Task: estimate the DFT (PBEsol) result for ScB4Sb5 (I-4).
Answer: electron effective mass m* 0.79 m₀

Q: What does DFT (PBEsol) give for intermetallic Ti3Co5 (P4/mmm, tetragonal)?
A: The aggregate shear-wave velocity V_S is 3.062 km/s and the Θ_D (elastic) is 445.2 K.

Q: What does r2SCAN+D3(BJ) give for antimony oxysulfide (C2/m, monoclinic)?
A: The heat of formation is -0.8 eV/atom.

Task: estimate the HSE06 hybrid DFT result for PtCoGeSi (P4mm) (on the lattice of PtTiGeSi) (remark: doubtful).
Answer: electronic density of states near the Fermi level (within about 0.2 eV) 0.231 states/eV per atom and spin polarization near the Fermi level 47.68 %

Q: What does DFT-LDA give for LiO2I (Cmcm) (remark: doubtful: it relaxed to a cell whose proportions differ from the given one's by over 8%)?
A: The Voigt–Reuss–Hill shear modulus is 29.06 GPa, the VRH Young's modulus is 74.65 GPa and the polycrystalline Poisson's ratio ν (Hill average) is 0.284.

Task: estimate the DFT (PBEsol) result for intermetallic Pd5Al (Pmmn, orthorhombic).
Answer: V/N 14 A^3/atom

Q: What does HSE06 hybrid DFT give for the lanthanum yttrium iridium selenide LaY5IrSe2 (Amm2, orthorhombic) (remark: doubtful: it includes the strain energy of another functional's geometry)?
A: The heat of formation is -1.0 eV/atom.

Task: estimate the SevenNet-0 (machine-learned potential) result for the rubidium tantalum telluride Rb3TaTe4 (I-43m, cubic) (under biaxial strain of +3.6% in the (001) plane).
Answer: V/N 44 A^3/atom

Q: What does BEEF-vdW give for Pb4SnCGe4 (I-4m2, tetragonal)?
A: The electronic density of states near the Fermi level (within about 0.2 eV) is 0.215 states/eV per atom.

Task: estimate the HSE06+D3 result for C4H12Br4FeP (F-43m, cubic) (at a pressure of 1.5 GPa).
Answer: magnetic moment per atom 0.2 μB per atom

Q: What does r2SCAN meta-GGA give for the magnesium mercury zinc sulfide Mg2HgZnS4 (R3m, rhombohedral) (R3m-ordered, unlike-pair fraction 10%)?
A: The relative energy vs. the R3m ordering with 20% heteroatomic pairs is -0.181 meV per atom.

Task: estimate the GW (G₀W₀@r2SCAN) result for the cesium silver carbide CsAgC2 (P42/mmc, tetragonal).
Answer: theoretical lowest direct bandgap 4.228 eV

Q: What does optB86b-vdW give for intermetallic TiTaCo5Pt (Pmm2, orthorhombic) (remark: doubtful: it includes the strain energy of another functional's geometry)?
A: The heat of formation is -0.4 eV/atom.

Q: What does r2SCAN meta-GGA give for Sr2TaO4 (I4/mmm) (-1.5% uniaxial strain along [100])?
A: The c-axis lattice parameter is 12.71 Å, the ρ_calc is 6.872 g/cm3, the average nearest-neighbor distance ⟨d_NN⟩ is 2.138 Å, the shortest O–neighbor distance in the first coordination shell is 1.982 Å, the largest O–ligand distance in the first coordination shell is 2.058 Å and the mean ε_trans is 0.310 %.

Q: What does DFT (PBEsol) give for NaAlGeSe4 (I-4)?
A: The elastic stiffness coefficient c13 is 16.78 GPa, the elastic stiffness coefficient c33 is 22.17 GPa, the elastic stiffness coefficient c44 is 14.48 GPa, the polycrystalline Poisson's ratio ν (Hill average) is 0.292, the polycrystalline longitudinal elastic wave velocity v_l is 2.961 km/s and the aggregate shear-wave velocity V_S is 1.605 km/s.

Task: estimate the rev-vdW-DF2 result for RbAu2PSe4 (I222) (+1.5% biaxial strain in the (001) plane).
Answer: electron effective mass m* 0.35 m₀